Calculated properties

Calculations on a (100)-oriented Hg5TeSe4 surface in I-4m2 with DFT-r2SCAN yield a surface energy γ of 0.18 J/m^2.
Calculations on a (10-11)-oriented C40 TiSi2 surface in P6_222 with DFT-r2SCAN yield a surface energy γ of 1.60 J/m^2.
With r2SCAN+rVV10, we obtain for a (021)-oriented HgTa2O6 surface in Pbcn (remark: perhaps lowered by a distortion) a surface energy γ of 1.04 J/m^2.
With DFT-r2SCAN, we obtain for a (001)-oriented PrGd7Ga8O24 surface in Cm a surface energy γ of 1.41 J/m^2.
Calculations on a (110)-oriented K4(CO3)2·3H2O surface in C2/c with DFT-r2SCAN yield a surface energy γ of 0.33 J/m^2.
Calculations on a (021)-oriented Gd8Al7MoO24 surface in P-1 with DFT-r2SCAN yield a surface energy γ of 1.55 J/m^2.
Calculations on a (112)-oriented scheelite-type BaMoO4 surface in I4_1/a with r2SCAN+U+rVV10 yield a surface energy γ of 0.64 J/m^2.
With DFT-r2SCAN, we obtain for a (10-1)-oriented Ba2SiS4 surface in P2_1/m a surface energy γ of 0.29 J/m^2.
Calculations on a (10-1)-oriented InSn3Bi surface in P2_1/m with r2SCAN+rVV10 yield a surface energy γ of 0.48 J/m^2.
With DFT-r2SCAN, we obtain for the (111) surface of LaPr3 in I4/mmm a surface energy γ of 0.87 J/m^2.
Calculations on a (2-1-16)-oriented BaGa2I6 surface in R3 with r2SCAN+rVV10 yield a surface energy γ of 0.21 J/m^2.
Calculations on a (131)-oriented Er3InS6 surface in Cmc2_1 with DFT-r2SCAN yield a surface energy γ of 0.66 J/m^2.
With DFT-r2SCAN, we obtain for a (12-1)-oriented TiBe8Sn7As12P4 surface in P1 a surface energy γ of 0.91 J/m^2.
With DFT-r2SCAN, we obtain for the (20-1) facet of thorium brannerite (ThTi2O6) a surface energy γ of 0.85 J/m^2.
Calculations on a (100)-oriented RbTlSe3 surface in P2_1/c with DFT-r2SCAN yield a surface energy γ of 0.08 J/m^2.
Calculations on a (110)-oriented Rh2UO6 surface in P4_2/mnm with DFT-r2SCAN yield a surface energy γ of 1.34 J/m^2.
With DFT-r2SCAN, we obtain for a (01-18)-oriented Y4Se3S surface in R-3m a surface energy γ of 0.57 J/m^2.
Calculations on a (001)-oriented CoAl4 surface in Cmmm (spin polarisation off) with DFT-r2SCAN yield a surface energy γ of 1.44 J/m^2.
With DFT-r2SCAN, we obtain for a (010)-oriented Ba2CoO4 surface in Pnma a surface energy γ of 0.69 J/m^2.
Calculations on a (210)-oriented SnGe3 surface in P-4m2 with r2SCAN+rVV10 yield a surface energy γ of 1.09 J/m^2.
With DFT-r2SCAN, we obtain for the (021) surface of LiRh3 in Imm2 a surface energy γ of 2.16 J/m^2.
With r2SCAN+rVV10, we obtain for the (111) surface of half-Heusler MgPdSb in F-43m a surface energy γ of 1.08 J/m^2.
Calculations on the (113) surface of Sc2NiSi3 in Fmmm (no spin) with DFT-r2SCAN yield a surface energy γ of 1.48 J/m^2.
Calculations on a (21-31)-oriented CaPt5 surface in P6/mmm with DFT-r2SCAN yield a surface energy γ of 1.70 J/m^2.
Calculations on a (131)-oriented HfNb5C6 surface in C2/m with DFT-r2SCAN yield a surface energy γ of 1.63 J/m^2.
Calculations on a (0001)-oriented Ce2Ru3Ir3B4 surface in P6/mmm with DFT-r2SCAN yield a surface energy γ of 2.51 J/m^2.
With r2SCAN+rVV10, we obtain for the (130) surface of K3(SH)S in P21/c a surface energy γ of 0.30 J/m^2.
Calculations on a (100)-oriented Sr2IrTaO6 surface in C2/m with DFT-r2SCAN yield a surface energy γ of 1.65 J/m^2.
Calculations on a (31-1)-oriented PdZr15O32 surface in P1 with DFT-r2SCAN yield a surface energy γ of 1.22 J/m^2.
Calculations on a (100)-oriented A15 W3Si surface with DFT-r2SCAN yield a surface energy γ of 2.90 J/m^2.
Calculations on a (113)-oriented MnFePd6 surface in P4/mmm with DFT-r2SCAN yield a surface energy γ of 1.74 J/m^2.
With DFT-r2SCAN, we obtain for a (10-14)-oriented VFe3Si2 surface in P-3m1 a surface energy γ of 2.12 J/m^2.